compound & symmetry & system & functional & remark & result \\
\hline
RuHfSn$_2$O$_6$ & No. 12 & - & SevenNet-0 (machine-learned potential) & - & formation energy from the elements -1.7 eV per atom \\
SrCeCuO$_4$ & I4mm, no. 107 & at 10 GPa & SevenNet-0 (machine-learned potential) & - & mean atomic volume 12 Å³/atom \\
BaSrHfTiO$_6$ & P4/nmm, no. 129 & - & DFT-PBE & - & mass density 6.658 g/cm³; ⟨d$_{NN}$⟩ 2.175 Å; cell length a 5.796 Å; cell parameter along the c axis 8.127 Å \\
NiInSn & Amm2 & - & PET-OMat-S (machine-learned potential) & - & formation energy from the elements -0.1 eV per atom \\
YIn$_4$N$_5$ & C2/m, no. 12 & in the YSc$_4$N$_5$ lattice & r2SCANh & - & calculated E$_g$^dir 2.089 eV \\
Sn$_2$Ge$_2$Se$_3$Te & Pm, no. 6 & (001) biaxial strain, ε = -1.5% & rev-vdW-DF2 & - & energy difference ΔE with respect to the unstrained lattice 3.324 meV atom⁻¹; mean in-plane stress σ$_∥$ (positive = tensile) -1.259 GPa \\
Ag2NiSn & Pm & - & DFT (r2SCAN) & - & mean atomic volume 17 Å³/atom \\
ScBiAl$_2$O$_6$ & R3, no. 146 & - & DFT-PBEsol & - & conduction-band effective mass 0.58 m0 \\
Pb$_6$C$_5$Ge & P3m1, no. 156 & - & DFT (r2SCAN) & doubtful: it includes the strain energy of another functional's geometry & formation energy from the elements 1.3 eV per atom \\
HgZnTe$_2$ & P6$_3$mc, no. 186 & - & DFT (r2SCAN) & - & calculated E$_{gap}$ 0.4 eV \\
InGaN$_2$ & P3m1, no. 156 & under uniaxial strain of +1% in the [0001] direction & revPBE & doubtful: the gap is so narrow that the bands may be inverted & hole effective mass m$_h$* harmonically averaged over directions 0.155 m0 \\
GeBi$_3$SbS$_7$ & P3m1, no. 156 & - & rev-vdW-DF2 & - & conduction-band effective mass 0.22 m0 \\